First-principles data

BuOH adsorbed on W(110), with half a layer of O in threefold hollows (2×1), non-dissociative adsorption, θ = 0.88 nm⁻² / r2SCAN+rVV10 / minimum O-W distance between adsorbate O and surface W: 2.23 Å / largest Δd(C-O) on adsorption: 0.030 Å / largest Δd(O-H) on adsorption: 0.014 Å / largest Δd(C-H) on adsorption: -0.011 Å